Simulation summary

When the reaction Al-O + H2O → Al-OH + H-O of one molecule with one Al-O bond in vitreous MgAl2O4 (one bond selected for low ETS, r = 1.83 Å, CN(attacked Al) = 4 O, CN(leaving O) = 3 Al, θ(Al–O–Al) = 112° and 131° relative to the bond) is calculated with PBE0-D3(BJ) on r²SCAN+rVV10 geometries (remark: a learned potential made the glass), the calculated electronic gap of the cell at k = 0 before the gas molecule enters is 5.84 eV, the calculated HOMO–LUMO gap of the reactant-complex cell at Γ is 5.92 eV, the calculated band gap Eg at Γ for the transition structure is 5.93 eV and the calculated Eg (supercell, Γ, product state) is 5.96 eV. When LaErO3 with the perovskite structure (SG Pnma, σij = 0, pseudocubic a ≤ b ≤ c) is calculated with PBEsol on r²SCAN+rVV10 geometries (remark: not checked against measurements), the avg. O Born effective charge (BEC, aa component) is -2.74 e, the average Z*bb(O) is -2.74 e and the mean O Born charge Z* parallel to the c axis is -2.54 e. When initially clean amorphous InGaZnO4 after adsorption of 0.9 HCl/nm² (cell area 1.16 nm²) is calculated with r²SCAN+rVV10 (remark: one patch of a glass that a learned potential made), the average Bader charge, before surface modification, on surface Zn atoms that receive 1 added Cl is 1.28 e, the final-state mean Bader charge of surface zinc bonded to 1 added Cl is 1.29 e, the mean d(Zn–O) of intact back bonds, pre-modification, surface Zn receiving 1 added Cl is 1.903 angstrom and the average backbond length to O after the modification for surface Zn bound to 1 of the added Cl (intact backbonds only) is 1.977 angstrom. We ran transition-state theory on rev-vdW-DF2//r²SCAN+rVV10 on the etch step (*N)2(*NH)SiF + FNO(g) → (*N)2SiF2 + *NH(NO) (FNO breaking the Si-N back bond (to *NH)) on β-Si3N4 (0001) slab with 6.0 surface NH2 and 6.0 surface NH per square nanometer (cell area 1.50 nm²) (remark: r2SCAN+rVV10 missed its lab check on barriers; a lower path may exist) and found that its log10 of the gas-surface reaction rate per open site in s⁻¹ at 1 Torr and 25 °C, gas phase as the initial state is -21.2, its log10 of the gas-surface reaction rate per open site in s⁻¹ at 1 Torr and 250 °C, gas phase as the initial state is -12.1, its log10 of the gas-surface reaction rate per open site in s⁻¹ at 1 Torr and 600 °C, gas phase as the initial state is -7.1, its log10 of the rate coefficient in s⁻¹ for crossing the activation barrier from the adsorbed state, 25 °C is -14.2, its log10 of the rate coefficient in s⁻¹ for crossing the activation barrier from the adsorbed state, 250 °C is -3.5 and its log10 of the rate coefficient in s⁻¹ for crossing the activation barrier from the adsorbed state, 600 °C is 2.2. We ran transition-state theory on rev-vdW-DF2//r²SCAN+rVV10 on the reaction O-H* + Ru(EtCp)(NC4H4) → O-Ru(NC4H4)* + EtCpH (Ru(EtCp)(NC4H4) = (ethylcyclopentadienyl)(pyrrolyl)ruthenium) on amorphous HfO2 with 6.7×10¹⁴ OH/cm² (1.19 nm² supercell, gas pressure 10 Pa) (remark: this method missed its lab check on sticking probabilities; one patch of a glass that a learned potential made; with estimated vibrations) and found that its log10 of the net rate per site in s⁻¹ at 150 °C, ignoring competing reactions is -13.7, its log10 of the net rate per site in s⁻¹ at 250 °C, ignoring competing reactions is -9.1, its log10 of the net rate per site in s⁻¹ at 350 °C, ignoring competing reactions is -7.8 and its log10 of the net rate per site in s⁻¹ at 450 °C, ignoring competing reactions is -7.1. We ran r²SCAN-D4/SMD//B3LYP-D4 on Ga–As bond oxidation in GaCl2(H2O)-AsH2 (GaAs cluster model) by aqueous Br2 (explicit solvation by 3 extra waters, 1 molar etchant, oxidation in more than one elementary step) (remark: this method missed its lab check; includes the metal's uptake of water; the metal may hold too few waters) and found that its relative free energy of the product complex (PC) at 25 °C, with the sum of the isolated reactants set to zero is -196.9 kJ mol⁻¹. We ran rev-vdW-DF2 on the reaction Al(CH3)2Cl* → Al(CH3)Cl* + CH3* on Al-terminated γ-TiAl(110) and found that its length of the breaking Al-C bond in the transition state is 2.58 angstrom, its ν‡ (magnitude of the imaginary frequency, fixed slab) is 85 cm-1, its net charge on the adsorbate at the saddle point (Bader partitioning) is -1.24 e and its zero-point energy contribution to the forward activation barrier is -0.01 eV. When rocksalt MgO with 2 Mg replaced by Be in a supercell of 16 formula units (one quasi-random cell, (001) film clamped to the lattice of VN, space group P1, pseudocubic axes a ≤ b) is calculated with DFT-PBEsol (remark: the same calculation in PBEsol on the r2SCAN+rVV10 structure missed its lab check), the a-axis high-frequency permittivity ε∞ is 3.15, the ε∞ along b is 3.18 and the clamped-ion dielectric constant in the c direction is 3.23. When the (433) twin boundary in C11b MoSi2 is calculated with RPBE (remark: not checked against measurements), the W_sep (work of separation) is 2.66 J m-2. We ran CCSD(T)//ωB97X-D3(BJ) on the appearance of Br⁺ from gaseous CHBr2 under electron impact (co-products: CHBr + 2 e⁻) (remark: not checked against measurements; a ground state's spin is unsure; spin-contaminated) and found that its thermochemical reaction threshold ΔE(0 K) is 14.62 eV. We ran DFT-r2SCAN on a Ga atom (neighbours O at 1.86, 1.87, 1.95 and 2.17 Å; H at 1.57 Å; nearest metal Ga at 2.85 Å; 1.58 Å from the defect) at interstitial H (charge -1; as H on metal; nearest metals Ga at 1.6 Å, Ga at 2.8 Å, Ga at 2.9 Å, Ga at 3.0 Å and Ga at 3.2 Å) in amorphous Ga2O3 (remark: such values missed their lab check; a learned potential made the glass; usually not the lowest form at this charge) and found that its gallium-71 quadrupolar coupling C_Q is -20.7 MHz and its asymmetry parameter of the nuclear quadrupole interaction is 0.83. When an ordered monolayer of the phosphonic acid C12H27O3P (R-PO(OH)2 → RPO3H* + ½ H2, R = dodecyl) on pristine TiN(100) (4.48 molecules/nm², 2 per cell) is calculated with rev-vdW-DF2, the number of gauche defects in the tails is 0 per cell, the average number of bonds between adsorbate and surface, Nb is 2 per molecule and the avg. bond length, adsorbate O to substrate Ti is 2.07 angstrom. When H⁺ release from [Ga(NH3)(H2O)5]³⁺ to form [Ga(NH3)(OH)(H2O)4]²⁺ in aqueous solution is calculated with LC-ωPBE-D3(BJ)/SMD//B3LYP-D4 with no outer waters and a literature proton hydration energy (remark: the same calculation in ωB97M-V/SMD missed its lab check; the method's mean absolute error on like measurements is 4.1 log units), the pK_a at 25 °C is -1.7. When gaseous Si(CF3)2 (name: bis(trifluoromethyl)silicon) is calculated with ωB97M-V//ωB97X-D3(BJ), the AEA is 2.27 eV. When the aqueous equilibrium [Cd(H2O)7]²⁺ + HPO4²⁻ ⇌ [Cd(HPO4)(H2O)5] + 2 H2O (ligand, in any protonation state: phosphate) is calculated with PBE0-D3(BJ)/SMD//B3LYP-D4 with 12 explicit outer waters (remark: the same calculation in ωB97M-V/SMD missed its lab check; the method's mean absolute error on like measurements is 2.2 log units), the log K for binding at 25 °C is 6.3. We ran B2GP-PLYP-D3(BJ)//ωB97X-D3(BJ) on the appearance of O⁺ from gaseous V(O)H2 under electron impact (co-products: VH2 + 2 e⁻) (remark: not checked against measurements) and found that its thermochemical reaction threshold ΔE(0 K) is 20.27 eV.